Calculated properties

We ran rev-vdW-DF2//r2SCAN+rVV10 on the reaction Ru(acac)2(CO)2 → Ru(acac)2(CO)* + CO* (Ru(acac)2(CO)2 = bis(acetylacetonato)dicarbonylruthenium) at a full inhibitor layer of bis(dimethylamino)dimethylsilane (bound by SiMe2(NMe2)2 → SiC6H17N2* + ½ H2; 1.9 per nm²) on clean (0001) facet of Ru (1.57 nm² of surface per supercell) (remark: not checked against measurements; from a constrained structure, not a true saddle; the inhibitors move aside, over an unknown barrier; the top may be a constrained point on the way into the layer; the top may be too high) and found that its transition-state energy (relative to the separated reactants) is 1.43 eV and its shift of the transition-state energy by the inhibitor (inhibited less uninhibited surface, each at its best site) is 4.42 eV.
We ran r2SCAN+rVV10 on the reaction Ru(C6H6)(chd) → C12H13Ru* + H* (by C-H scission; Ru(C6H6)(chd) = (benzene)(1,3-cyclohexadiene)ruthenium) at a full inhibitor layer of butanethiol (bound by BuSH → C4H9S* + ½ H2; 6.1 per nm²) on clean (111) facet of Cu (1.48 nm² of surface per supercell) (remark: not checked against measurements; a surface atom is drawn up, over an unknown barrier; from a constrained structure, not a true saddle) and found that its transition-state energy (relative to the separated reactants) is 4.61 eV, its activation barrier (from the adsorbed state) is 4.99 eV and its shift of the transition-state energy by the inhibitor (inhibited less uninhibited surface, each at its best site) is 4.63 eV.